InBP2 in R3m, at 6 GPa; PBE; density of states at the Fermi energy 0.223 states/eV per atom; average electron speed at the Fermi level 4.923 10⁵ m/s
CsK4 in C2/m, on the lattice of CsRb4; LDA (remark: doubtful); density of states at the Fermi energy 0.786 states/eV per atom
VNiCu in Imm2, -1.5% uniaxial strain along [001]; LDA (remark: doubtful: the k-mesh, or the interpolation on it, may be too coarse); density of states at the Fermi energy 0.669 states/eV per atom
TiZrGe2 in Amm2, on the lattice of TiTaGe2; PBEsol; density of states at the Fermi energy 0.872 states/eV per atom; average electron speed at the Fermi level 3.672 10⁵ m/s